DFT (PBEsol) gives Bi substituting for S (site 2 of 7) in Ag4HgGe2S7 (Cc) (1 in 14) (remark: doubtful) a total magnetic moment per cell of 0.222 Bohr magnetons and a largest local spin magnetic moment μ_spin of 0.045 Bohr magnetons.

OFR2 predicts that Au replacing Cu (site 4 of 4) in Cu7Pt4Rh (P-3m1) (Au doping level: 3.57%) has an electronic DOS in a window of about ±0.4 eV centered on the Fermi energy of 0.558 states/eV per atom.

HISS gives Rb2TeO4 (I4/mmm) a calculated widest band gap in the vicinity of the Fermi level of 3.785 eV and a calculated ε(lowest unoccupied) − ε(highest occupied) of 3.785 eV.

DFT (PBEsol) gives Hg replacing In in PtGa2In6O8 (Fm-3m) (substituted fraction x = 1/12) a total magnetic moment per cell of 1 Bohr magnetons and a largest local spin magnetic moment μ_spin of 0.042 Bohr magnetons.

HSE06 hybrid DFT gives Sn2AuLa5 (100) (Pbam) (slab thickness = 12.1 Å) (remark: doubtful: it includes the strain energy of another functional's geometry) a specific surface energy of 0.81 J/m².

optB88-vdW predicts that As replacing P in Co2TaP2 (P-3m1) (substituted fraction x = 1/12) has an electronic DOS in a window of about ±0.4 eV centered on the Fermi energy of 0.594 states/eV per atom.

PET-OMat-S (machine-learned potential) gives Ga3InPt2 (Pn-3m) a bulk modulus B of 82 GPa.

r2SCAN+D3(BJ) predicts that Au5Ag (Cmmm) has a ΔEf of -0.04 eV atom⁻¹.